DFT results

DFT (PBEsol) predicts that the (110) surface of beta-Y2Si2O7 (space group C2/m) (16.3 Å film) has a conduction band minimum below the vacuum level of 2.14 eV. DFT (PBE) predicts that the (100) face of ordered CdSe₀.₈Te₀.₂ (space group I4̄m2) (film thickness 4.5 Å) has a conduction band minimum below the vacuum level of 3.85 eV. HSE06@PBE gives the (0001) face of hexagonal La₂O₃ (film thickness 6.0 Å) a conduction band minimum below the vacuum level of 1.25 eV. Experimentally, La2O3 (P-3m1) has an electron affinity of 1.9 eV. PBE+D3 gives the (001) surface of rock-salt CsCl (space group Fm-3m) (10.3 Å film) a conduction band minimum below the vacuum level of 0.45 eV.